Computed values

formula & symmetry & system & method & result \\
\hline
CaHfN$_2$ (calcium hafnium nitride) & R$\bar{3}$m & - & HSE06 & computed least direct gap 2.34 eV \\
intermetallic ThFe$_4$Co & P$\bar{6}$m2 & - & r2SCAN & volume 15 Å³ per atom \\
Ti4VAl2CN2 & R3m & (01-15) surface & r2SCAN & surface energy 2.1 J/m² \\
intermetallic CaPd$_6$Bi & P4/mmm & B in an interstitial position & revTPSS & change of the cell's net moment with one B atom added 0.00 μB \\
Zn(NO$_3$)$_2$·2H$_2$O & P2$_1$/c & - & r²SCAN+D4 & density 2.66 g/cm³; energy above competing phases -3 meV/atom \\
Ba$_{24}$Bi$_{15}$O$_{60}$(NO$_4$) & R3m & - & HSE06 & computed band gap with spin-orbit coupling 2.11 eV \\
ZrMnP (zirconium manganese phosphide) & Pnma & - & r2SCAN & elongation of the equilibrium shape 1.03; flatness of the equilibrium shape 1.02; share of the equilibrium shape on its main form of face 32 %; mean surface energy of the equilibrium shape 1.83 J/m²; formation energy of a 5 nm particle -0.882 eV per atom; sphericity of the equilibrium shape 0.95 \\
In$_4$Se$_5$S & P1 & - & HSE06 & computed least direct gap 1.64 eV; computed band gap with spin-orbit coupling 1.60 eV \\